Computed values

- one HF molecule on free-standing monolayer 1H-MoS2 with a vacancy of one Mo and three of its S neighbours (cut from the upper face), dissociated and chemisorbed: HSE06-D3(BJ) on r2SCAN+rVV10 geometries (remark: the defect has reconstructed, with an atom moved to another site; one such state, which may not be the lowest) largest counter-aligned local moment, magnitude within its PAW sphere 0.32 μB, maximum local moment magnitude, PAW-sphere integrated 0.54 μB, calculated Γ-point band gap (77-atom sheet supercell) 0.93 eV
- luzonite AlGa3As4 (P-43m, No. 215), nitrogen at an interstitial site (N(i)), an ordered alloy, in the growth that favours it most, with chemical potentials relative to the elements of -2.01 eV for N: r2SCAN with HSE06 band edges (remark: a lower state may be missing; the defect may not keep this charge in a larger cell; not checked against measurements) defect formation energy ΔHD,q (q = +3, EF = EV) 5.22 eV, defect formation energy ΔHD,q (q = +2, EF = EV) 4.40 eV
- In-Ga-O in the amorphous phase (In:Ga at. ratio 1:2), O atom (bonded to 1 In and 2 Ga; 3.28 Å from the defect) at an O vacancy holding one H (charge +1; as H on metal; the missing O was bonded to 3 Ga; nearest metals Ga at 1.9 Å, Ga at 2.3 Å, Ga at 2.7 Å, Ga at 2.9 Å and Ga at 2.9 Å): LAK on r2SCAN geometries (remark: such values missed their lab check; a learned potential made the glass) electric quadrupole coupling constant C_Q of the O-17 nucleus -4.91 MHz
- diamond (carbon), nitrogen substitutional (NC), net spin 1 μB at charge 0 and 0 μB at charge -1: HSE06 + one-dimensional multiphonon theory (remark: such values missed their lab check badly, and real capture can be far faster) direct NMP electron capture cross section, 300 K, charge state 0 4e-16 cm², direct NMP electron capture cross section, 150 K, charge state 0 5.3e-16 cm², direct NMP electron capture cross section, 450 K, charge state 0 3.7e-16 cm², Cn (300 K, direct multiphonon capture, defect charge q = 0 before capture) 6.7e-09 cm³/s, Ea of the electron capture cross section around 300 K, defect initially in charge state 0 -0.01 eV
- amorphous SiO2 with an areal OH density of 4.1 groups/nm², reaction O-H* + O-VCl3* → (O)2VCl2* + HCl (later ligand exchange; following O-H* + VCl4 → O-VCl3* + HCl; the grafted V is bonded to one O and one OH of the surface), 1.45 nm² cell: HSE06-D3(BJ)//r2SCAN+rVV10 with a ωB97M-V cluster correction (remark: not checked against measurements; one patch of a glass that a learned potential made) reaction energy ΔEr to the isolated products 0.67 eV, energy change of reaction up to the adsorbed products 0.32 eV, E_des of the gaseous product 0.35 eV
- 4H-carborundum, sulfur–titanium defect pair (SC–TiSi), 4H polytype, charge 0, spin 1, on the quasi-cubic site of C and the quasi-cubic site of Si, about C3v symmetry, nucleus: Ti with 4 C at 2.05 to 2.50 Å and 1 S at 2.31 Å, part of the defect and with the most spin: PBEsol on HSE06 geometries (remark: transition-metal guests' couplings missed their lab check; much of the isotropic part may be the PAW potential's error; the orbital term is left out, and may be large) ⁴⁷Ti isotropic hyperfine coupling constant 16.9 MHz
- elementary step H2O2* → OOH* + H* on CH2CHCH2-covered Ir(111) with 2.9 preadsorbed CH2CHCH2 per nm², 1.03 nm² cell: r2SCAN+rVV10//rev-vdW-DF2 (remark: not checked against measurements; an adsorbed state may be short-lived) reaction energy with each species adsorbed separately -0.31 eV
- gaseous InMe2(O2CH), name: (formato)dimethylindium: binary-encounter-Bethe (BEB) theory on Hartree-Fock orbitals with an ωB97M-V threshold (remark: this method missed its lab check) maximum total EI cross section 13.9 Å²
- SF6 adsorbed on fluorinated anatase TiO2(101), with 5.2 terminal F and 5.2 bridging F per nm², coverage 0.86 per nm², intact: HSE06-D3//r2SCAN+rVV10 (remark: not checked against measurements) adsorption energy, defined as E(adsorbate/surface) − E(surface) − E(free adsorbate) -0.24 eV
- monoclinic gallium sesquioxide, beryllium–silicon defect pair (BeGa–SiGa), in its lowest form at each charge: HSE06 hybrid DFT (remark: not checked against measurements) lowest principal elastic dipole moment at charge 0 (positive sign: defect expands the lattice) -17.1 eV, middle principal value of the elastic dipole tensor Pij at q = 0 (positive = expands the crystal) -15.6 eV, highest principal component of the elastic dipole tensor, P_max (charge state 0, positive for expansion of the host) -11.3 eV
- amorphous 1:4:1 indium-gallium-zinc oxide, O atom (bonded to 1 In and 2 Ga; 2.63 Å from the defect) at interstitial H (charge -1; as H on metal; nearest metals In at 1.9 Å, In at 2.1 Å, Ga at 2.8 Å, In at 3.0 Å and Ga at 3.0 Å): r2SCAN meta-GGA (remark: such values missed their lab check; a learned potential made the glass; usually not the lowest form at this charge) electric quadrupole coupling constant C_Q of the O-17 nucleus 5.80 MHz, asymmetry parameter η of the electric field gradient tensor 0.33
- In-Ga-O in the amorphous phase (In:Ga at. ratio 2:1), In atom (bonded to 5 O at 2.03 to 2.18 Å), defect-free, quenched sample 5: HSE06 on r2SCAN geometries (remark: such values missed their lab check, which had only other elements; a learned potential made the glass) ¹¹⁵In C_Q -178 MHz
- AlN(0001) with 75% of the surface Al atoms terminated by NH2 and 25% by NH3, after adsorption of 2.0 HF/nm², reaction HF(g) → HF(surface, split or whole), 1.00 nm² cell: r2SCAN+rVV10 (remark: not checked against measurements; the polar slab has an unscreened field) ΔEr averaged over coverage from 0 to this value -1.85 eV, mean reaction energy between 1.0 nm⁻² and this coverage -1.80 eV
- reconstructed amorphous Al2O3 with F, one impact of a neutral 25 eV Ar atom, incident along the normal, aimed at a point 0.1 Å from the highest Al atom, on a line that passes 0.84 Å from F 1.3 Å above the top and 0.10 Å from Al at the top, slab at 0 K: r2SCAN molecular dynamics (remark: one trajectory, not a mean; a learned potential made the glass) final KE of the retained atoms (t = 238 fs) 7.72 eV, potential energy change at the end of the simulation (238 fs) 10.81 eV, heat carried away to the surrounding material via damping during the entire 238 fs simulation 5.40 eV
- wurtzite gallium mononitride, calcium–silicon defect pair (CaGa–SiGa), charge 0, C1 symmetry, local vibrational mode: the 2nd highest of 9, mainly a stretch of N-Si: HSE06 at r2SCAN's lattice ω_harm 798 cm^-1
- adsorbed In monomer on ML 1T-PtSe2: rev-vdW-DF2 (remark: the same calculation in r2SCAN+rVV10 missed its lab check on barriers) lowest hopping diffusion barrier 0.130 eV
- hydroxylated wurtzite ZnO(10-10), with 3.0 terminal OH, 3.0 bridging OH and 3.0 H2O per nm² of surface, surface O atom (bonded to H and 3 Zn; donating an H bond to O; 1.8 Å below the adsorbate-free surface's top heavy atom) beside reacted hexafluoroacetylacetone (enol) (split into C5HF6O2 (on Zn) and H (on O)), coverage 0.75 per nm²: HSE06 ΔSCF on r2SCAN+rVV10 geometries (remark: its lab check passed, but had no case like this; other products may be lower) BE(O 1s) relative to E_vac of the surface prior to adsorption (single-line experimental calibration) 536.73 eV, oxygen 1s core-electron binding energy shift (ΔCEBE) from the same level in the substrate 1.78 eV
- lithium and phosphorus co-doped AlN, hexagonal BN-like polymorph with planarity enforced, 16.7% and 16.7% of cation sites respectively, stress-free, one quasi-random Al32Li8P8N48 cell: HSE06 on r2SCAN+rVV10 geometries (remark: not checked against measurements) energy difference from the wurtzite phase, E − E_wurtzite 207.8 meV per formula unit
- clean (100) surface of copper, band of the antisymmetric C-H stretch of CH3 bonded to Si (6 modes per cell) at the reacting site after the step SiMe3(NMe2) → SiMe3* + NMe2*, 1.0 nm² cell: r2SCAN+rVV10 (remark: the product may have lower forms) mean length of the bonds involved in the stretch 1.096 Å, longitudinal Cartesian force constant between the bonded atoms 29.6 eV/Å²
- amorphous In-Ga-Zn oxide (In:Ga:Zn = 5:1:6), O atom (bonded to 4 Zn; 2.39 Å from the defect) at an O vacancy with one H 3.3 Å away (charge -1; as H on metal; the missing O was bonded to 2 In and 2 Zn; the metals nearest to the vacant site are In at 1.6 Å, Zn at 1.8 Å, Zn at 2.0 Å, Zn at 2.3 Å and Zn at 3.6 Å): r2SCAN meta-GGA (remark: not checked against measurements; a learned potential made the glass; it may ionize in a larger cell; metals trap two of the electrons, and in HSE06 such forms are almost never as stable as charge +1; without the cell's charged background, about 0.2 eV higher per unit of positive charge; with the core hole its sign may differ) initial-state oxygen 1s core-electron binding energy minus its mean value in the film without defects -0.41 eV, initial-state O 1s core-level binding energy shift relative to the same atom in the defect-free structure -0.03 eV
- argutite (germanium(IV) oxide), arsenic–silicon defect pair (AsGe–SiGe), charge 0, spin 1/2, about C2v symmetry, nucleus: Si with 6 O at 1.78 to 1.86 Å, part of the defect, 2.86 Å from the atom with the most spin: PBEsol on HSE06 geometries (remark: this charge is never the stable one) spin density integrated over the atom's Voronoi cell 0.007 electrons
- ZnO (P63mc) with Ce on 2.78% of the Zn sites (1.2×10²¹ cm⁻³), periodic array of neutral dopants, at the undoped r2SCAN lattice, site symmetry m, no spin-orbit coupling: TASK on r2SCAN geometries (remark: not checked against measurements; another form is close in energy, and other methods may prefer it) mean energy of the minority-spin Ce f level in the conduction band (above the valence band edge) 4.90 eV, bottom of the minority-spin Ce f level in the conduction band (above the valence band edge) 4.34 eV, top of the minority-spin Ce f level in the conduction band (above the valence band edge) 5.80 eV, filling of the minority-spin Ce f level in the conduction band 0.0 %, share on Ce of the minority-spin Ce f level in the conduction band 85 %
- reaction of H3PO4 with ZrF3–OZr(OH)3 (model compound for ZrO2) that cleaves the Zr–O linkage in aqueous solution, 3 further explicit waters, etchant at 1 mol/L, a path on which the metal first binds the new group: LC-ωPBE-D3(BJ)/SMD//B3LYP-D4 (remark: this method missed its lab check; the change with temperature is unreliable; the metal has fewer neighbors than in many solids, so may react far more easily than its film; the metal may hold too few waters; ωB97M-V's barriers on metals are below measured ones; forms with a further bridge, which can be much lower, were left out) log10 k (Eyring, per bond, k in s⁻¹, 80 °C, 1 M etchant) 5.9, log10 k (Eyring, per bond, k in s⁻¹, 160 °C, 1 M etchant) 7.3
- clean monoclinic ZrO2(-111) surface, Si atom (bonded to 4 O, and to O of the surface) of intact adsorbed Si(OEt)4, coverage 0.75 per nm²: r2SCAN ΔSCF on r2SCAN+rVV10 geometries (remark: not checked against measurements) core-level Si 2p3/2 binding-energy shift (relative to Si bonded to 4 O in gaseous Si(OEt)4) 0.53 eV, initial-state part of the Si 2p3/2 shift (relative to Si bonded to 4 O in gaseous Si(OEt)4) 1.94 eV, final-state (screening) part of the Si 2p3/2 shift (relative to Si bonded to 4 O in gaseous Si(OEt)4) -1.41 eV
- substitutional Ru on the Sc sublattice at the Al3Sc(111)/N-terminated wurtzite AlN(000-1) coincidence interface, one solute atom per 1.16 nm², matched at 4:13 surface cells, rotated by 13.9°, AlN strained by 3.2% and 3.2%: RPBE (remark: not checked against measurements; an idealized interface, with no sites tried inside the AlN) segregation energy at the most stable site, relative to a substitutional site in bulk Al3Sc (negative = favorable segregation) -1.02 eV
- H2O* → OH* + H* step on the (10-15) facet of Ru precovered with 0.6 p-cymene per nm², 1.69 nm² cell, cymene: p-cymene: harmonic transition-state theory on r2SCAN+rVV10//rev-vdW-DF2 (remark: the same calculation in rev-vdW-DF2 missed its lab check on clean surfaces' barriers; the search may have missed a lower arrangement of the layer; any barrier to entering the layer is left out) decadic logarithm of the reactive sticking coefficient at 300 °C in the absence of blocking by the layer -0.1
- Ga-Zn-O in the amorphous phase (Ga:Zn at. ratio 1:2), Ga atom (bonded to 4 O; 3.30 Å from the defect) at interstitial H (charge -1; as a hydroxyl; nearest metals Ga at 2.5 Å, Zn at 2.6 Å, Ga at 2.7 Å, Zn at 2.7 Å and Zn at 2.7 Å): LAK on r2SCAN geometries (remark: such values missed their lab check; a learned potential made the glass; metals trap two of the electrons, and in HSE06 such forms are almost never as stable as charge +1) nuclear quadrupole coupling constant C_Q of ⁷¹Ga 16.8 MHz
- SiHCl3(ads) → SiCl3(ads) + H(ads) on Si-terminated RhSi(011), MnP structure with axes b < a < c, at an F precoverage of 10.1 nm⁻², 1.58 nm² cell: harmonic transition-state theory on r2SCAN+rVV10//rev-vdW-DF2 (remark: the same calculation in rev-vdW-DF2 missed its lab check on clean surfaces' barriers; the layer has a lower arrangement that the search missed; the surface itself rearranges; counts from the reactant's rearranged layer; the top may be too high, as its layer is in a higher form than the reactant's; may include a further rebuilding of the surface; any barrier to entering the layer is left out; may be too fast, as any rise to the separated fragments isn't counted) decadic logarithm of the reactive sticking coefficient at 300 °C in the absence of blocking by the layer -5.0
- β-trisilicon tetranitride, oxygen–vacancy defect pair (ON–VN), on the N site with 3 Si neighbours at a mean 1.73 Å and the N site with 3 Si neighbours at a mean 1.74 Å, net spin 0 μB at charge +2 and 1 μB at charge +1, in a metastable form at charge +2: r2SCAN meta-GGA (remark: one charge is never the lowest (negative U); the pair isn't bound at some charges; such values missed their lab check) FWHM at 0 K of the luminescence from electron capture by a centre of charge +2 0.54 eV
- La–Gd co-doped polar o-phase Hf0.5Zr0.5O2 (Pca2_1) with La on 6.25% and Gd on 6.25% of cation sites, compensated by vacancies on 3.12% of O sites, stress-free, one quasi-random Hf14Zr14La2Gd2O62 cell: DFT (PBEsol) (remark: not checked against measurements) direction-averaged optical permittivity 5.19
- Te-site-doped ZnTe (F-43m) with 2.8×10²⁰ Sb atoms per cm³ (1.56% of that sublattice), periodic array of neutral dopants, at the undoped r2SCAN+rVV10 lattice, no spin-orbit coupling: r2SCAN meta-GGA (remark: not checked against measurements) energy of the L valley above the CBM (undoped) 0.355 eV, shift of the L-point conduction band valley relative to EC after doping -0.007 eV
- the reaction Si2Cl6* → 2 SiCl3* on Si-terminated C54-TiSi2(111) precovered with 3.7 CH3CH(CH3)O per nm², 1.36 nm² cell: harmonic transition-state theory on optB88-vdW//rev-vdW-DF2 (remark: the same calculation in rev-vdW-DF2 missed its lab check on clean surfaces' barriers; the surface itself rearranges; the barrier may be too high, as the path starts above the reactants' lowest state; the layer rearranges into a higher form than its reference, and a lower one may exist; only an estimate, as no saddle converged; may be too fast, as any rise to the separated fragments isn't counted) 200 °C forward rate constant, log10(k/s⁻¹) -6.3, 300 °C forward rate constant, log10(k/s⁻¹) -3.0, 400 °C forward rate constant, log10(k/s⁻¹) -0.6